[r²SCAN] scandium zirconium nitride Sc₅Zr₄N₁₀ (C2/m, no. 12) (remark: metallic, and in good metals electrons carry most of the heat): bulk over shear modulus = 1.43, longitudinal sound speed = 8.91 km/s, transverse sound speed = 5.36 km/s, mean sound speed = 5.93 km/s, Debye temperature = 768 K, minimum lattice thermal conductivity = 2.1 W/(m K)
[r²SCAN] intermetallic SrPt₂Ga₅ (Immm, no. 71) (remark: metallic, and in good metals electrons carry most of the heat): bulk over shear modulus = 2.04, longitudinal sound speed = 3.93 km/s, transverse sound speed = 2.14 km/s, mean sound speed = 2.39 km/s, Debye temperature = 267 K, minimum lattice thermal conductivity = 0.64 W/(m K)
[r²SCAN] intermetallic Sc₄Ga₃ (R-3, no. 148) (remark: metallic, and in good metals electrons carry most of the heat): bulk over shear modulus = 1.98, longitudinal sound speed = 5.30 km/s, transverse sound speed = 2.91 km/s, mean sound speed = 3.24 km/s, Debye temperature = 359 K, minimum lattice thermal conductivity = 0.85 W/(m K)
[r²SCAN] tantalum gallium carbide Ta₄GaC₂ (Cmcm, no. 63) (remark: metallic, and in good metals electrons carry most of the heat): bulk over shear modulus = 2.21, longitudinal sound speed = 5.32 km/s, transverse sound speed = 2.82 km/s, mean sound speed = 3.16 km/s, Debye temperature = 393 K, minimum lattice thermal conductivity = 1.1 W/(m K)